formula & symmetry & system & functional & remark & result \\
\hline
amorphous In-Ga-O with In:Ga = 3:1 & - & O atom (bonded to 3 In; to 4 In without the defect; 1.98 Å from the defect) at an O vacancy (charge +2; the missing O was bonded to 3 In and 1 Ga; nearest metals In at 2.0 Å, In at 2.0 Å, Ga at 2.2 Å, In at 2.6 Å and Ga at 3.7 Å) & r2SCAN meta-GGA & not checked against measurements; a learned potential made the glass; without the cell's charged background, about 0.2 eV higher per unit of positive charge; with the core hole its sign may differ & O 1s XPS binding energy shift (initial-state approximation) referenced to the mean of all O sites in the defect-free film 0.13 eV; defect-induced initial-state shift in the O 1s binding energy of the same atom -0.14 eV \\
clean GaP(110) & - & etch step PF3(g) → F (on 1 Ga) + PF2 (on 1 P) (PF3 breaking its P-F bond), 1.25 nm² cell & ωB97M-V//r2SCAN+rVV10 & not checked against measurements & reactant adsorption energy before reaction (negative means binding) -0.45 eV; energy of the product relative to the separated reactants -0.22 eV \\
Ni-for-Ta substitution in amorphous Ni$_{50}$Ta$_{50}$ & - & mean over sites & r2SCAN meta-GGA & not checked against measurements; a learned potential made the glass; only 2 sites gave a value; sites were chosen for an easy hop of the host's atom & defect-pair binding energy with a neighbouring V_Ta (positive: attractive, negative: repulsive) -0.54 eV; jump barrier into an adjacent tantalum vacancy 0.58 eV \\
clean m-HfO$_2$(001) & - & surface O atom (bonded to Hf, and to O of the adsorbate; 0.1 Å below the adsorbate-free surface's top heavy atom) beside intact adsorbed RuO4, coverage 0.95 per nm² & r2SCAN+rVV10 & the surface is metastable, as it has a lower form; a bond of the surface opens & internuclear distance of the oxygen-hafnium bond 2.11 Å; bond length from surface O to adsorbate O 1.43 Å \\
GaN & - & iron on the gallium site neighboring lithium on the gallium site, charge -1, spin 3, about Cs symmetry, nucleus: Ga with 4 N at 1.92 to 1.95 Å, 5.23 Å from the atom with the most spin & HSE06 hybrid DFT & a state with opposed spins is lower; not HSE06's ground state; the isotropic part lacks core polarization & isotropic hf interaction constant a of ⁶⁹Ga -16.1 MHz; anisotropic part (A∥ − a$_{iso}$)/2 of the ⁶⁹Ga hyperfine interaction 0.48 MHz \\
WC & P-6m2 & Ga on C's site, rich limits set by the pure elements or spontaneous vacancies, ignoring other compounds & RPBE on r2SCAN geometries & not checked against measurements & Ga impurity formation energy in the W-rich limit, referenced to bulk Ga 5.48 eV; Ga impurity formation energy in the C-rich limit, referenced to bulk Ga 5.89 eV \\
reaction MoO2Br2(g) + 9/2 N2H4(g) → MoN(s) + Br2(g) + 7 H2(g) + 4 N2(g) + 2 H2O(g) & - & - & rev-vdW-DF2 & this method missed its lab check, putting depositions too far uphill & reaction energy (electronic) -0.58 eV; Gibbs free energy of reaction at 200 °C and 1 bar partial pressure of each gas -7.38 eV; Gibbs free energy of reaction at 300 °C and 1 bar partial pressure of each gas -8.42 eV; Gibbs free energy of reaction at 400 °C and 1 bar partial pressure of each gas -9.49 eV \\
amorphous Ta$_2$O$_5$ with 4.7 OH groups per square nanometer & - & reaction O-H* + O-Zr(C5H5)(NMe2)2* → (O)2Zr(C5H5)(NMe2)* + HNMe2 (later ligand exchange; following O-H* + ZrCp(NMe2)3 → O-Zr(C5H5)(NMe2)2* + HNMe2; the grafted Zr is bonded to one O of the surface; one surface proton has also moved), 1.27 nm² cell & r2SCAN+rVV10 & one patch of a glass that a learned potential made; the saddle covers only a later part of the step; the saddle may be that of another motion; the starting surface has a lower form & d(H–N) at the TS (bond formed) 1.03 Å; d(Zr–O) at the TS (bond formed) 3.28 Å; TS bond length of the O–H bond that is cleaved 1.98 Å; TS bond length of the Zr–N bond that is cleaved 2.35 Å; ν$_i$(TS), lower bound 37 cm^-1 \\
atomic N adlayer on the Co/Si-terminated CoSi(100) surface & - & 5.1 N atoms/nm² & rev-vdW-DF2 & this method missed its lab check on pure metals; the clean slab may be magnetic; metastable, as a structure with two adatoms bonded lies lower & integral adsorption energy per N atom relative to gaseous NH$_3$ − 3/2 H$_2$, negative if exothermic 0.94 eV \\
ordered Hf$_{0.5}$Zr$_{0.5}$O$_2$ & Pc & nitrogen interstitial defect, net spin 1 μB at charge +2 and 0 μB at charge +1, in a metastable form at charge +1 & DD-r2SCAN & the host also self-traps holes; such values missed their lab check & photon energy of vertical emission on hole capture at charge +1, if radiative 0.38 eV; vertical absorption energy for exciting a valence band electron to the defect at charge +2 3.77 eV \\
the reaction Hf(MeCp)(CH3)* → Hf(CH3)* + (MeCp)* on Si-terminated HfSi(210) (axes b < c < a) & - & - & optB88-vdW//rev-vdW-DF2 & the same calculation in rev-vdW-DF2 missed its lab check & reaction barrier measured from the adsorbed reactant 2.15 eV \\
InGaZnO$_4$ & P2/m & magnesium on the zinc site neighboring tungsten on the indium site, Ga and Zn ordered in rows, charge +2, spin 1/2, on the In site with 6 O at a mean 2.19 Å, about C1 symmetry, nucleus: O with 1 W at 2.01 Å, 1 Zn at 2.06 Å and 2 In at 2.22 to 2.24 Å, 2.01 Å from the atom with the most spin, the lower in isotropic coupling's size of 2 such & PBEsol on HSE06 geometries & sensitive to the k-mesh & ¹⁷O isotropic hyperfine coupling constant -9.50 MHz; A$_{dip}$(¹⁷O) (A∥ = A$_{iso}$ + 2A_dip) -3.93 MHz; ¹⁷O quadrupole coupling constant -0.60 MHz; spin density integrated over the atom's Voronoi cell 0.040 electrons \\
reaction Si$_2$Cl$_6$* → 2 SiCl$_3$* on Si-terminated TaSi$_2$(10-12) precovered with 5.2 I per nm² & - & 1.53 nm² cell & RPBE//rev-vdW-DF2 & only an estimate, as no saddle converged; it binds differently on the clean surface & transition-state destabilization relative to the clean surface, both energies referenced to the gas (positive = less stable) 0.86 eV \\
gaseous SnH(OMe)2 & - & name: hydridodimethoxotin & G0W0@ωB97X-D3(BJ)//ωB97X-D3(BJ) & not checked against measurements & binding energy of occupied level 1, counted from the highest, with levels of like energy grouped 8.6 eV; binding energy of occupied level 2, counted from the highest, with levels of like energy grouped 10.2 eV; binding energy of occupied level 3, counted from the highest, with levels of like energy grouped 10.7 eV; binding energy of occupied level 4, counted from the highest, with levels of like energy grouped 11.0 eV; binding energy of occupied level 5, counted from the highest, with levels of like energy grouped 11.4 eV; binding energy of occupied level 6, counted from the highest, with levels of like energy grouped 11.9 eV \\
gas-phase reaction TiH(OMe)3 → Ti(OMe)3 + H & - & - & a collision-limit estimate on PBE0-D3(BJ) & not checked against measurements & upper-bound log10 k(p→∞) at 200 °C, with k in s⁻¹ -9.0; upper-bound log10 k(p→∞) at 300 °C, with k in s⁻¹ -4.4; upper-bound log10 k(p→∞) at 400 °C, with k in s⁻¹ -1.2 \\
O$_3$* → O$_2$* + O* on Ni(111) & - & - & harmonic transition-state theory on r2SCAN+rVV10//rev-vdW-DF2 & the same calculation in rev-vdW-DF2 missed its lab check on barriers; a stray imaginary mode, so a lower structure may lie near; it probably has a faster way to split; no saddle, as the path falls straight to the products; further bonds break past the saddle & base-10 logarithm of the forward reaction rate constant in s⁻¹ at 200 °C 12.1; base-10 logarithm of the forward reaction rate constant in s⁻¹ at 300 °C 12.2; base-10 logarithm of the forward reaction rate constant in s⁻¹ at 400 °C 12.2 \\
orthorhombic Sb$_2$S$_3$ & - & hydrogen interstitial defect, with the pure elements as reservoirs & rev-vdW-DF2 with HSE06 band edges & a lower state may be missing; not checked against measurements & defect formation enthalpy with the Fermi energy at midgap 0.17 eV; most stable charge state with the Fermi level at midgap 1 e \\
gaseous InCl3(NMe3) & - & name: trichloro(trimethylamine)indium & G0W0@ωB97X-D3(BJ)//ωB97X-D3(BJ) & not checked against measurements & binding energy of occupied level 14, counted from the highest, with levels of like energy grouped 24.2 eV; binding energy of occupied level 15, counted from the highest, with levels of like energy grouped 24.3 eV; binding energy of occupied level 16, counted from the highest, with levels of like energy grouped 25.2 eV; binding energy of occupied level 17, counted from the highest, with levels of like energy grouped 25.4 eV; binding energy of occupied level 18, counted from the highest, with levels of like energy grouped 25.6 eV; binding energy of occupied level 19, counted from the highest, with levels of like energy grouped 30.4 eV \\
GaAs & F-43m & As-site N at a perfect 60° dislocation with As core, Burgers vector 1/2⟨110⟩, line along ⟨110⟩, glide plane (111), core structure: glide set, with a 5/7 ring and a single period, one defect per 16.0 Å of line & HSE06 on r2SCAN geometries & the same calculation in r2SCAN missed its lab check in Si & segregation energy to the dislocation for charge state 0, sign chosen so that positive means attraction 1.14 eV \\
AlSb (F-43m) with Te on 1.56% of the Sb sites (2.7×10²⁰ cm⁻³) & - & periodic array of neutral dopants, at the undoped r2SCAN+rVV10 lattice, no spin-orbit coupling & TASK on r2SCAN geometries & not checked against measurements & Fermi level relative to the conduction band minimum of the undoped host at the same electron concentration with a jellium background 0.117 eV \\
Mo3Si & Pm-3n & Ar migration by the interstitial mechanism & r2SCAN+rVV10 + harmonic transition-state theory on rescaled r2SCAN geometries and vibrations & not checked against measurements; the small cell strains the interstitial, raising its energy; most of the impurity would be trapped at vacancies, so a measured diffusivity would be lower & base-10 logarithm of the diffusivity D (m²/s) at 100 °C -11.5; base-10 logarithm of the diffusivity D (m²/s) at 400 °C -9.3; base-10 logarithm of the diffusivity D (m²/s) at 800 °C -8.3; diffusion E$_a$ (local Arrhenius slope, 400 °C) 0.36 eV; common logarithm of the diffusion frequency factor D₀ in m²/s at 400 °C -6.7 \\
otherwise saturated H/Si(110) surface & - & reaction PH2* + H* → PH* + H2(g) (elimination from an adsorbed fragment; the group's H leaves with the other site's H) at two bonded surface atoms (Ge-PH2 and Ge-H), 1.25 nm² cell & HSE06-D3(BJ)//r2SCAN+rVV10 & not checked against measurements & reaction barrier 2.16 eV; overall barrier E$_b$ (biggest climb from any state to a downstream state, up to and including desorption) 2.16 eV \\
rutile SnO$_2$(110) hydroxylated to 4.7 terminal OH and 4.7 bridging OH per nm² & - & N atom (in H3N2; bonded to H and N, and to Sn of the surface; accepting 2 H bonds from O) of the adsorbed product of the step OH* + N2H4 → NHNH2* + H2O, coverage 0.78 per nm² & HSE06 ΔSCF on r2SCAN+rVV10 geometries & its lab check passed, but had no case like this; the product may have lower forms & BE(N 1s) relative to E$_{vac}$ of the surface prior to adsorption (single-line experimental calibration) 404.18 eV \\
amorphous In-Zn-O with In:Zn = 1:3 & - & O atom (bonded to 3 In and 1 Zn; 1.92 Å from the defect) at interstitial H (charge +1; as a hydroxyl; nearest metals Zn at 2.3 Å, In at 2.5 Å, In at 2.5 Å, In at 2.7 Å and In at 2.8 Å) & HSE06 on r2SCAN geometries & such values missed their lab check; a learned potential made the glass & oxygen-17 quadrupolar coupling C_Q 3.76 MHz \\
PtAl2 & Fm-3m & S migration by the interstitial mechanism, at rest S takes a site of Pt and pushes that atom out & RPBE + harmonic transition-state theory on rescaled r2SCAN geometries and vibrations & not checked against measurements; the lowest interstitial has a host atom off its site, which may take a high barrier to reach; in the undisturbed crystal it would dissolve less, bind to vacancies much more strongly and perhaps move faster & base-10 logarithm of the diffusivity D (m²/s) at 100 °C -33.3; base-10 logarithm of the diffusivity D (m²/s) at 400 °C -21.5; base-10 logarithm of the diffusivity D (m²/s) at 800 °C -16.2; diffusion E$_a$ (local Arrhenius slope, 400 °C) 1.94 eV; common logarithm of the diffusion frequency factor D₀ in m²/s at 400 °C -7.0 \\
the reaction Ir(CH2CHCH2)3* → Ir(CH2CHCH2)2(CH2CCH2)* + H* on Ir(111) precovered with 3.7 NH per nm² & - & 1.61 nm² cell & optB88-vdW//rev-vdW-DF2 & the same calculation in rev-vdW-DF2 missed its lab check on clean surfaces' barriers; counts from the reactant's rearranged layer; the top may be too high, as its layer is in a higher form than the reactant's; the search may have missed a lower arrangement of the layer; the barrier may be too low, as DFT didn't follow the whole path; any barrier to entering the layer is left out & saddle-point energy with respect to the gaseous reactant -0.47 eV \\
amorphous In-Ga-Zn oxide (In:Ga:Zn = 10:1:1) & - & In atom (bonded to 5 O; 3.56 Å from the defect) at an O vacancy (charge +2; the missing O was bonded to 2 In and 2 Zn; nearest metals Zn at 2.2 Å, In at 2.3 Å, In at 2.5 Å, Zn at 2.5 Å and In at 3.4 Å) & HSE06 on r2SCAN geometries & such values missed their lab check, which had only other elements; a learned potential made the glass & ¹¹⁵In quadrupolar coupling constant C_Q -122 MHz \\
MoOCl$_4$(ads) → MoCl$_4$(ads) + O(ads) on MoSi$_2$(112) (tetragonal, Si termination, H precoverage 7.3 nm⁻²) & - & 1.24 nm² cell & RPBE//rev-vdW-DF2 & the layer rearranges into a higher form than its reference, and a lower one may exist; the barrier may be too high, as the path starts above the reactants' lowest state; the surface itself rearranges & reaction barrier measured from the adsorbed reactant 1.50 eV \\
oxidation by aqueous H$_2$SO$_5$ of the Si-Si bond at a (100)-like Si(OH)$_2$-Si edge site of the H-terminated Si10 cage model of silicon & - & 3 further explicit waters, etchant at 1 mol/L, its parts already together, multistep oxidation & ωB97M-V/SMD//B3LYP-D4 & this method missed its lab check & ΔE$_{el}$(separated reactants → reactant complex) -44.7 kJ/mol; ΔE$_{elec}$ of TS1 (Si–O formation, H transfer) vs. separated reactants 24.8 kJ/mol; relative electronic energy of the adduct intermediate (separated reactants set to zero) -19.0 kJ/mol; electronic energy of the second transition state relative to the separated reactants (Si-O forms, Si-Si breaks, O-O breaks and 2 H transfers) 10.2 kJ/mol; E$_{elec}$(PC) rel. to isolated reactants -575.8 kJ/mol \\
SiO$_2$ & P4$_1$2$_1$2 & α-cristobalite structure, in tension along [100], other stresses relaxed & r2SCAN meta-GGA & - & volumetric strain at a tensile strain of 17.5% 11.5 %; volumetric strain at a tensile strain of 20% 11.8 %; volumetric strain at a tensile strain of 22.5% 12.0 %; volumetric strain at a tensile strain of 25% 12.1 %; volumetric strain at a tensile strain of 27.5% 12.3 %; volumetric strain at a tensile strain of 30% 12.4 % \\
an adlayer of CH on Al-terminated D023-ZrAl3(110) & - & 1.47 nm² cell & r2SCAN+rVV10//rev-vdW-DF2 & not checked against measurements; lies above a mixture of thinner and denser layers in rev-vdW-DF2 & adsorbate formation energy averaged over the layer, 2.0 nm⁻², with chemical potentials set by CH$_4$(g) and H$_2$(g) 1.44 eV \\
the gas-phase ligand exchange Mo((CH3)3CN)2Cl2 + Al(CH3)3 → Mo((CH3)3CN)2(CH3)Cl + Al(CH3)2Cl & - & - & ωB97X-D3(BJ) & - & Δ$_r$S(298 K, 1 bar) 7.3 J/(mol K); zero-point energy correction to the reaction enthalpy 3.0 kJ/mol \\